First-principles data

Q: What does DFT (r2SCAN) give for Ca₂NI (space group P6₃/mmc) (ε_biax = +2% in the (101̄0) plane)?
A: The strain-induced change in total energy is 6.277 meV/atom and the mean biaxial stress (tension positive) is 2.132 GPa.

Q: What does SevenNet-l3i5+D3(BJ) (machine-learned potential) give for In₆NP₄As (space group R3) (ε_biax = -2% in the (0001) plane) (remark: without LO-TO splitting)?
A: The top zone-centre optical mode is 388 cm^-1.

Q: What does rMS-RPBEl give for Au₆As₂O₆SeS (space group R3)?
A: The formation energy from the elements is -0.18 eV per atom.

Task: estimate the DFT (PBEsol) result for Al₆BSb₇ (space group R3m).
Answer: C33 116.7 GPa, C44 26.80 GPa, VRH Poisson's ratio 0.276, empirical-model Hv 4.512 GPa, v_L (polycrystal) 4.682 km s⁻¹ and shear sound speed (polycrystalline) 2.604 km s⁻¹

Task: estimate the vdW-DF-cx result for Ca₂CdNi₂ (space group Immm).
Answer: formation energy from the elements -0.22 eV per atom

Q: What does DFT (r2SCAN) give for As₂O₂Te (space group I4/mmm) (remark: doubtful)?
A: The formation energy from the elements is -0.31 eV per atom.

Task: estimate the DFT (r2SCAN) result for BaAsF (space group Cmcm) (-1% biaxial strain in the (001) plane).
Answer: a 4.467 angstrom, unit-cell parameter b 14.60 angstrom, lattice parameter c 4.348 angstrom, volumetric mass density 5.417 g/cm^3, mean NN distance 2.590 angstrom and d_min(F–first shell) 2.639 angstrom

Task: estimate the DFT (PBEsol) result for Mg₅CdS₂Se₄ (space group P1).
Answer: shear sound speed (polycrystalline) 2.175 km s⁻¹ and Debye temperature from elastic constants 248.5 K